At the DFT-PBEsol level, RuGe2 (space group I4/mcm) shows a volume of 15.3 Å³/atom.